Computed values

cubic V-Co-Ni-Al compound VCoNiAl (space group F$\bar{4}$3m) by r2SCAN meta-GGA -> CIELAB lightness L* 79, a* -4, color parameter b* 4, CIE 1976 a,b chroma 6